When an O vacancy near the nitrided SiO2/4H-SiC interface (polar faces) (2.3 Å into the amorphous SiO2 film, measured from interface 2 (C-polar (000-1) surface of 4H-SiC in contact with nitrided SiO2), site with 2-fold coordination to Si) is calculated with r²SCAN (remark: one site in one model; a metastable level in HSE06; the same calculation in HSE06 missed its lab check), the E(+1/0) − EV in terms of the 4H-SiC valence band edge is 0.22 eV.